First-principles data

## OH⁻-induced cleavage in water of the Si-Cl bond of Si(OSiH₃)₂(OH)-Cl (a model cluster for SiO₂ containing Cl residues), 3 further explicit waters, etchant at 1 mol/L, direct path with no adduct
ωB97M-V/SMD//B3LYP-D4 results
remark: this method missed its lab check
in vacuo electronic energy contribution to the free energy of activation at 25 °C: 64.5 kJ/mol
ΔΔG‡_solv (continuum model, 25 °C): -28.9 kJ/mol
contribution of the zero-point energy change to the free energy of activation at 25 °C: 2.8 kJ/mol
thermal enthalpy term ΔH‡_therm of the Gibbs energy of activation at 25 °C: -4.8 kJ/mol
entropy term (-TΔS) of the free energy barrier at 25 °C: 12.3 kJ/mol

## the aqueous cleavage of the Ge-N bond of Ge(OH)3-NH2 (a cluster model of the oxidised surface of a nitride of Ge) by acid hydrolysis with H3O⁺, 3 further explicit waters, etchant at 1 mol/L, associative path
ωB97M-V/SMD//B3LYP-D4 results
remark: this method missed its lab check
in vacuo electronic energy contribution to the free energy of activation at 25 °C: 34.9 kJ/mol
ΔΔG‡_solv (continuum model, 25 °C): 20.2 kJ/mol
contribution of the zero-point energy change to the free energy of activation at 25 °C: -7.8 kJ/mol
thermal enthalpy term ΔH‡_therm of the Gibbs energy of activation at 25 °C: -1.7 kJ/mol
entropy term (-TΔS) of the free energy barrier at 25 °C: 2.6 kJ/mol